Compound	Space group	System	Method	Result
wurtzite GaP	P63mc	uniaxial [0001] strain of -0.8%	GFN1-xTB (tight binding)	energy relative to the unstrained cell 0.611 meV/atom; uniaxial stress, positive in tension -1.088 GPa
rhombohedral In4GaAl2P7	R3m	-	GFN1-xTB (tight binding)	volume 24.2 Å³/atom